DFT results

With DFT-r2SCAN, we obtain for Au6 In1 Mn1 (P4/mmm) an electrons per atom (filled shells, In 5p) of 2.5 and a band centre from the Fermi level (filled shells, In 5p) of -4.21 eV.
With DFT-r2SCAN, we obtain for Cu1 Gd2 Si3 (Fmmm) an electrons per atom (filled shells, Si 3p) of 3.0 and a band centre from the Fermi level (filled shells, Si 3p) of -3.60 eV.
Calculations on Y3Au4Ga4 (Immm) with DFT-r2SCAN yield an electrons per atom (filled shells, Ga 4p) of 2.4 and a band centre from the Fermi level (filled shells, Ga 4p) of -3.17 eV.
Calculations on Sc12Ni6Ge (Im-3) with DFT-r2SCAN yield an electrons per atom (filled shells, Sc 3d) of 1.9, a band centre from the Fermi level (filled shells, Sc 3d) of -1.50 eV, an electrons per atom (filled shells, Ni 3d) of 8.9, a band centre from the Fermi level (filled shells, Ni 3d) of -2.21 eV, an electrons per atom (filled shells, Ge 4s) of 1.5 and a band centre from the Fermi level (filled shells, Ge 4s) of -8.63 eV.
Calculations on C7H8KNO3 (P21/c) with r2SCAN+rVV10 yield an electrons per atom (filled shells, N 2p) of 4.1, a band centre from the valence band top (filled shells, N 2p) of -5.38 eV, an electrons per atom (filled shells, H 1s) of 0.6 and a band centre from the valence band top (filled shells, H 1s) of -6.41 eV.
With DFT-r2SCAN, we obtain for Mo3 Si2 V3 (Pmm2) an electrons per atom (filled shells, V 3d) of 4.0, a band centre from the Fermi level (filled shells, V 3d) of -1.82 eV, an electrons per atom (filled shells, Mo 4d) of 5.4, a band centre from the Fermi level (filled shells, Mo 4d) of -2.79 eV, an electrons per atom (filled shells, Si 3p) of 3.0 and a band centre from the Fermi level (filled shells, Si 3p) of -3.95 eV.
With DFT-r2SCAN, we obtain for AlSnO3 (P-31m) an electrons per atom (filled shells, Al 3p) of 0.6, a band centre from the valence band top (filled shells, Al 3p) of -3.72 eV, an electrons per atom (filled shells, Sn 5s) of 0.9, a band centre from the valence band top (filled shells, Sn 5s) of -6.38 eV, an electrons per atom (filled shells, Sn 5p) of 1.3 and a band centre from the valence band top (filled shells, Sn 5p) of -3.38 eV.
With r2SCAN+rVV10, we obtain for C10H15N5O2 (P-1) an electrons per atom (filled shells, N 2p) of 3.1 and a band centre from the valence band top (filled shells, N 2p) of -4.98 eV.